First-principles data

Sr2(CN2)Cl2 [C2/m, no. 12]; r²SCAN+rVV10; mass density: 3.26 g/cc; formation energy with respect to competing phases: -38 meV atom⁻¹; cohesive energy (E_coh): 5.28 eV atom⁻¹
CoPb2 [I4/mcm, no. 140], treated as non-magnetic; DFT-r2SCAN; enthalpy of formation: 0.41 eV atom⁻¹
MnPd3O8 [R-3m, no. 166]; PET-OMat corrected by r²SCAN, by classical dynamics; mean linear thermal expansion coefficient from 300 to 1200 K by molecular dynamics with a DFT-corrected potential: 7.9 ppm/°C
CuSi2P3 [Cc]; DFT-HSE06; computed Eg^dir: 0.98 eV
Mn3Si2Se6 [P-31c, no. 163]; r²SCAN+rVV10; modulus of rigidity: 30 GPa; Young's modulus E: 75 GPa
InAlO3 [P63/mmc, no. 194]; DFT-r2SCAN; modulus of rigidity: 99 GPa; Young's modulus E: 256 GPa
alpha-stannous pyrophosphate; r²SCANh; computed Eg^dir: 4.56 eV; mass density: 4.02 g/cc; formation energy with respect to competing phases: 16 meV atom⁻¹ [experimental value: Sn2P2O7 (amorphous): density = 4.009 g/cm³ (289.6 K, amorphous powder)]
CaNbO4 [P21/c, no. 14]; DFT-r2SCAN; net magnetic moment μ: 0.00 μB/atom
SiSe [Cmc21]; diffusion Monte Carlo on cohesion (with LDA's fixed nodes); E_coh (DMC): 3.95 eV atom⁻¹
Ti2Ge3 (130) surface [Cmce, no. 64]; DFT-r2SCAN; E_vac − EF: 4.48 eV
sinoite (disilicon dinitride oxide); DFT-r2SCAN; mass density: 2.80 g/cc; formation energy with respect to competing phases: -26 meV atom⁻¹; cohesive energy (E_coh): 6.18 eV atom⁻¹ [experimental value: density = 2.81 g/cm³ (orthorhombic, theoretical density)]
potassium hexafluoromolybdate(III) [Fm-3m, no. 225]; r²SCAN+U; enthalpy of formation: -2.95 eV atom⁻¹
BeCdGe2As4 [I-4, no. 82]; DD-RSH-CAM with spin-orbit coupling; computed band gap: 0.90 eV
RbMnF4 [P21/c, no. 14]; the RPA on the spins' coupling (on r²SCAN+U's orbitals); RPA ferromagnetic stabilization energy: 0.0 meV per magnetic atom
Bi2VO5 [C2/c, no. 15]; r²SCAN+U; enthalpy of formation: -1.80 eV atom⁻¹
ordered Hg0.25Zn0.75Te [Pmn21, no. 31], start: r²SCAN, carriers: electrons; G0W0@r²SCAN, with spin-orbit coupling where it matters, averaged at 300 K, over all directions; mean effective mass of conduction electrons from one-shot GW: 0.10 m_0
MgGa2GeN4 [I-42m, no. 121]; G0W0@HSE06; smallest vertical gap relative to the band gap Eg, both from HSE06-based G₀W₀: 0.00 eV
Pd2Au3 [Cmcm], (010) surface; DFT-r2SCAN; surface energy σ: 1.17 J/m²
pyrochlore Y2V2O7; DFT-r2SCAN; average volume per atom: 11.3 Å³ per atom
ZnSc2O4 [Fd-3m]; DFT-HSE06; computed Eg^dir: 4.88 eV
HfZrN [P3m1]; DFT-r2SCAN; average volume per atom: 15.9 Å³ per atom
Cr5S8 [C2/m, no. 12]; DFT-r2SCAN; modulus of rigidity: 45 GPa; Young's modulus E: 112 GPa
B2 CoAl [Pm-3m], (111) surface; DFT-r2SCAN; E_vac − EF: 4.43 eV
Li2HgSnSe4 [I-42m, no. 121]; AFQMC on cohesion (with the RPA's size correction); AFQMC cohesive energy: 3.014 eV atom⁻¹; relative correlation contribution to the cohesive energy: 41 %
tantalum pentoxide [Pnma, no. 62]; DFT-r2SCAN; mass density: 5.87 g/cc; formation energy with respect to competing phases: 68 meV atom⁻¹; cohesive energy (E_coh): 7.32 eV atom⁻¹ [experimental value: Ta2O5 (phase not stated): density = 8.2 g/cm³ (given as specific gravity); Ta2O5 (rhombic): cohesive energy = 7.1745 eV per atom (0 K)]
Fe3O4 [Imma]; r²SCAN+U; enthalpy of formation: -1.65 eV atom⁻¹ [experimental value: Fe3O4 (magnetite, Fd-3m): formation enthalpy = -1120.9 kJ/mol (298 K)]
Eu2MgH6 [P-3m1, no. 164]; DFT-r2SCAN; mass density: 5.44 g/cc; formation energy with respect to competing phases: 7 meV atom⁻¹; cohesive energy (E_coh): 2.78 eV atom⁻¹
K2BaF4 [I41/amd, no. 141]; DFT-r2SCAN; average volume per atom: 19.2 Å³ per atom
Ta3Ga2 [P4/mbm, no. 127]; DFT-r2SCAN; enthalpy of formation: -0.36 eV atom⁻¹
NdTh8 (110) surface [I4/mmm, no. 139]; DFT-r2SCAN; surface energy σ: 1.08 J/m²
cubic antiperovskite Ca3SbN; diffusion Monte Carlo on cohesion (with LDA's fixed nodes, against r²SCAN+rVV10); cohesive energy correction ΔE_coh from diffusion quantum Monte Carlo: -0.39 eV atom⁻¹
ZrMn6Ga2Sn4 [P6/mmm]; DFT-r2SCAN; average volume per atom: 17.9 Å³ per atom